| Compound | System | Method | Result |
|---|---|---|---|
| gaseous TiF(NMe2)3 | - | PBE0-D3(BJ) | interatomic distance between the central titanium atom and the fluorine atom of the ligand 1.807 angstrom; interatomic distance between the central titanium atom and the nitrogen atom of the ligand 1.881 angstrom; intrinsic atomic orbital charge on the central Ti 1.41 e; QTAIM charge on the central Ti 2.17 e |
| saddle point for the gas-phase TiF4 + Si2H6 → Ti(SiH3)F3 + SiH3F silylation reaction | singlet path | ωB97X-D3(BJ) | r(Ti–F) for the bond being broken 2.06 angstrom; Mayer bond index of the breaking Ti···F bond 0.33; scissile Si–Si bond length 2.59 angstrom; Mayer bond order (MBO) of the Si–Si bond being broken 0.52; interatomic distance R(Ti-Si) of the incipient bond 2.69 angstrom; MBO of the forming Ti–Si bond 0.56 |